L12 ScIr3 [Pm-3m], (111)-oriented surface, t_film = 6.7 Å by r²SCAN -> density of electronic states g(E) within roughly 0.2 eV on either side of the Fermi level 0.859 states/eV per atom
Li5In4 [P-3m1] by LDA -> density of electronic states g(E) within roughly 0.2 eV on either side of the Fermi level 0.167 states/eV per atom